Calculations on a two-dimensional (2D) nanosheet of AgBiCl4 (ε = +4% along the shortest lattice translation, zero transverse strain) with PBEsol yield a calculated smallest direct gap of 1.448 eV. Calculations on AgLaSb2 (No. 129) (under biaxial strain of +2.4% in the (100) plane) with r2SCAN (remark: doubtful) yield an energy relative to the unstrained cell of 10.24 meV/atom. Calculations on NaSbSe2 (P2/c) with PBE yield a volume of 28.1 Å³ per atom. Calculations on CGe4Si4Sn (No. 160) with PBE yield a formation energy of 0.32 eV per atom. Calculations on PbS2Zn (No. 156) with HSE06 yield a calculated band gap of 1.39 eV. With PBEsol, we obtain for SnSb (Pmna) (-2% biaxial strain in the (001) plane) a lattice constant a of 5.881 Å, a lattice constant b of 11.52 Å, a lattice constant c of 3.198 Å, a density of 7.370 g/cm³, a mean distance to the nearest neighbour of 3.001 Å and a shortest distance from Sn to its first shell of neighbours of 2.980 Å. Experimentally, unstrained SnSb (B1, Fm-3m) has a density of 6.94 g/cm³. Calculations on Ga2InP3 (No. 146) with revPBE yield an electron effective mass of 0.08 electron masses. Calculations on ordered In0.75Ga0.25P (No. 47) (3 GPa) with PET-OMAD-S (machine-learned potential) yield a volume of 19.0 Å³ per atom. With MACE-MPA-0 (machine-learned potential), we obtain for As3B3GaSb (No. 25) an elastic Debye temperature of 379.3 K. Calculations on Ag2GeNiO4 (No. 7) with PBE+U yield a volume of 14.1 Å³ per atom. With PBEsol, we obtain for α-Zr (P63/mmc) (at 4 GPa) a lattice constant a of 3.138 Å, a lattice constant c of 5.074 Å, a density of 7.002 g/cm³, a mean distance to the nearest neighbour of 3.117 Å, a shortest distance from Zr to its first shell of neighbours of 3.117 Å and a longest distance from Zr to its first shell of neighbours of 3.138 Å. Experiment gives Zr (hcp, P63/mmc) at ambient pressure a density of 6.49 g/cm³ (298 K). Experiment gives Zr (hexagonal, P63/mmc) at ambient pressure a = 3.23 Å. Calculations on InGaBP3 (Cm) with MACE-MPA-0 (machine-learned potential) yield a shear modulus (Hill average) of 29.43 GPa and a Young's modulus (Hill average) of 78.25 GPa. Calculations on Ca6MgTl (No. 166) (under biaxial strain of +1.5% in the (0001) plane) with PBEsol yield a density of states within about 0.2 eV of the Fermi level of 0.855 states/eV per atom, an energy relative to the unstrained cell of 2.160 meV/atom and a mean in-plane stress, positive in tension of 0.802 GPa. Calculations on SRO (No. 140) (-1.2% uniaxial deformation along [100]) with PBEsol yield a magnetic moment of 0.32 μB per atom. Experimentally, unstrained SrRuO3 (perovskite) has a saturation moment per atom of 0.32 μB (approximate, ground state). With WC, we obtain for O3RuV (No. 161) (remark: doubtful: it includes the strain energy of another functional's geometry) a formation energy of -1.77 eV per atom. Calculations on C2CdMgSc6 (No. 225) with PBE yield a density of states within about 0.2 eV of the Fermi level of 1.305 states/eV per atom.